Computed values

scalar-relativistic LDA gives a two-atom system of uncharged Rb and Os in free space (lowest electronic state found, relative to the separated-atom limit) (remark: not checked against measurements; lacks spin-orbit coupling, which matters here) an interaction energy ΔE_int at 1.1 Å of 139.9 eV, an interaction energy ΔE_int at 1.2 Å of 88.16 eV, an interaction energy ΔE_int at 1.3 Å of 55.74 eV, an interaction energy ΔE_int at 1.4 Å of 35.10 eV, an interaction energy ΔE_int at 1.5 Å of 21.77 eV and an interaction energy ΔE_int at 1.6 Å of 12.89 eV.
scalar-relativistic ωB97M-V predicts that a two-atom system of uncharged Cd and Bi in free space (lowest electronic state found, relative to the separated-atom limit) (remark: not checked against measurements; lacks spin-orbit coupling, which matters here) has an interaction energy ΔE_int at 1.2 Å of 146.7 eV, an interaction energy ΔE_int at 1.3 Å of 95.78 eV, an interaction energy ΔE_int at 1.4 Å of 62.59 eV, an interaction energy ΔE_int at 1.5 Å of 41.16 eV, an interaction energy ΔE_int at 1.6 Å of 27.18 eV and an interaction energy ΔE_int at 1.8 Å of 11.88 eV.
scalar-relativistic Hartree-Fock gives an isolated pair of neutral K and Sb atoms (lowest electronic state found, relative to the separate atoms) (remark: not checked against measurements) an interaction energy ΔE_int at 1.2 Å of 84.61 eV, an interaction energy ΔE_int at 1.3 Å of 59.16 eV, an interaction energy ΔE_int at 1.4 Å of 41.46 eV, an interaction energy ΔE_int at 1.5 Å of 29.30 eV, an interaction energy ΔE_int at 1.6 Å of 20.99 eV and an interaction energy ΔE_int at 1.8 Å of 11.37 eV.
scalar-relativistic LDA gives a two-atom system of uncharged Sc and Pb in free space (lowest electronic state found, relative to the separated-atom limit) (remark: not checked against measurements) an interaction energy ΔE_int at 0.7 Å of 755.0 eV, an interaction energy ΔE_int at 0.8 Å of 456.1 eV and an interaction energy ΔE_int at 0.9 Å of 287.6 eV.
scalar-relativistic LDA predicts that an isolated pair of neutral Na and Si atoms (lowest electronic state found, relative to the separate atoms) (remark: not checked against measurements) has an interaction energy ΔE_int at 2.4 Å of -1.482 eV.
scalar-relativistic Hartree-Fock gives an isolated pair of neutral Zr and Sb atoms (lowest electronic state found, relative to the separate atoms) (remark: not checked against measurements) an interaction energy ΔE_int at 2.4 Å of 0.508 eV.
scalar-relativistic PBE0 predicts that a two-atom system of uncharged O and Cl in free space (lowest electronic state found, relative to the separated-atom limit) (remark: not checked against measurements) has an interaction energy ΔE_int at 0.35 Å of 907.0 eV, an interaction energy ΔE_int at 0.4 Å of 650.7 eV, an interaction energy ΔE_int at 0.45 Å of 484.4 eV, an interaction energy ΔE_int at 0.5 Å of 371.7 eV, an interaction energy ΔE_int at 0.6 Å of 224.5 eV and an interaction energy ΔE_int at 0.7 Å of 126.2 eV.
scalar-relativistic PBE0 predicts that a two-atom system of uncharged Se and Rh in free space (lowest electronic state found, relative to the separated-atom limit) (remark: not checked against measurements) has an interaction energy ΔE_int at 1.3 Å of 38.62 eV, an interaction energy ΔE_int at 1.4 Å of 22.73 eV, an interaction energy ΔE_int at 1.5 Å of 12.66 eV, an interaction energy ΔE_int at 1.6 Å of 6.224 eV, an interaction energy ΔE_int at 1.8 Å of -0.380 eV and an interaction energy ΔE_int at 2 Å of -2.692 eV.